Computed values

According to transition-state theory on optB88-vdW//r²SCAN+rVV10, the reaction O-H* + Ru(tmm)(CO)3 → O-Ru(CO)3(tmm·H)* (Ru(tmm)(CO)3 = tricarbonyl(trimethylenemethane)ruthenium) at a full inhibitor layer of 1,2,4-triazole (bound by triazole + OH* → C2H2N3* + H2O; 3.4 per nm²), less one molecule per cell, on amorphous SiO2 surface bearing 4.1 OH groups per nm² (1.45 nm² cell, gas at 10 Pa) (remark: not checked against measurements; one patch of a glass that a learned potential made; the slab has a lower form; with estimated vibrations) has an Arrhenius activation energy at 250 °C, relative to the adsorbed state of 1.34 eV, a common logarithm of the forward reaction rate coefficient (per second, from the adsorbed state) at 250 °C of -0.1, a log10(k_rev/s⁻¹) at 250 °C of 2.4 and a log10(forward TOF / s⁻¹) at 250 °C, without the back reaction of -6.4.

At the DFT (r2SCAN) level, a Zn atom (bonded to 5 O; 3.87 Å from the defect) at an O vacancy (charge 0; the missing O was bonded to 2 In, 1 Ga and 1 Zn; nearest metals In at 2.0 Å, In at 2.1 Å, Ga at 2.4 Å, Zn at 2.4 Å and In at 3.2 Å) in amorphous InGaZnO4 (a-InGaZnO4) (remark: not checked against measurements; a learned potential made the glass; with the core hole its sign may differ) shows an initial-state Zn 1s core-level binding energy shift relative to the Zn average in the defect-free film of -0.47 eV and a Zn 1s binding energy shift in the initial-state approximation, relative to the same atom without the defect of 0.07 eV.